Calculated properties

Q: What does r²SCAN give for a scandium-for-hafnium substitution neighboring a hydrogen interstitial (Sc_Hf–Hᵢ) in HfO₂ (Pca2₁, no. 29) (charge 0, C1 symmetry, atom: the defect's H, with 1 O, 1 Sc and 1 Hf as neighbours)?
A: The H···O distance to the nearest acceptor that the O–H bond points toward is 2.05 angstrom, the donor–acceptor distance d(O···O) for the closest acceptor faced by O–H is 2.71 angstrom and the O-H···O angle to the nearest acceptor that the O-H bond points toward is 124 °.

Q: What does r²SCAN give for a nitrogen-for-oxygen substitution neighboring a hydrogen interstitial (N_O–Hᵢ) in theta-Al₂O₃ (charge 0, at a 3-fold site of O, Cs symmetry, atom: the defect's H, with 1 N as neighbours)?
A: The length of the H...O contact with the closest acceptor toward which N-H is directed is 2.22 angstrom, the D···A distance (N–H···O, nearest acceptor faced by the bond) is 3 angstrom and the angle at H between the donor N and the nearest acceptor (O) that the N-H group faces is 133 °.